compound	space group	system	theory	remark	result
a-InGaZnO (In:Ga:Zn = 3:1:1)	-	Zn atom (bonded to 4 O; 3.43 Å from the defect) at an O vacancy with one H 2.1 Å away (charge -1; as H on metal; the missing O was bonded to 1 In and 3 Zn; the metals nearest to the vacant site are Zn at 1.6 Å, Zn at 1.9 Å, In at 2.0 Å, Zn at 2.7 Å and Zn at 3.3 Å)	r²SCAN	such values missed their lab check; a learned potential made the glass; it may ionize in a larger cell; metals trap two of the electrons, and in HSE06 such forms are almost never as stable as charge +1	⁶⁷Zn NQCC (C_Q) 45.4 MHz; EFG asymmetry parameter η 0.18
(0001) face of beta-Si3N4 carrying 6.0 NH2 sites and 6.0 NH sites per nm²	-	band of the bend of NH bonded to two Si (the 4th highest in wavenumber of 4 such; one mode per cell) at the reacting site after the step N-H* + SiCl4 → N-SiCl3* + HCl, 1.5 nm² cell	r2SCAN+rVV10	such values missed their lab check in r2SCAN+rVV10; the product may have lower forms	harmonic frequency 942 cm-1; harmonic vibrational frequency upon H-to-D isotopic substitution 678 cm-1
Zn4SeS3	P-43m	cobalt replacing zinc, an ordered alloy	r²SCAN	-	net atomic charge of Co from Bader analysis, defect charge state +1 1.03 e; net atomic charge of Co from Bader analysis, defect charge state 0 0.94 e; net atomic charge of Co from Bader analysis, defect charge state -1 0.62 e
free-standing Hf0.5Zr0.5O2 slab (parent phase: non-polar orthorhombic Pbcn, orientation: (111), cation layers: 8)	-	indexed on a 4.9 × 5.7 × 5.2 Å cell, Hf and Zr in alternate planes, bare	r2SCAN+rVV10	not checked against measurements; it may have no barrier to the lower form; only metastable; the k-mesh can miss a band edge	surface ionization potential on the side where the vacuum level lies higher 7.03 eV; ionization potential (IP) at the face with the lower vacuum level 6.78 eV; EA (higher-vacuum-level surface) 2.88 eV; electron affinity (EA) on the lower-vacuum-level side 2.63 eV; calculated bandgap energy (counting any surface states) 4.15 eV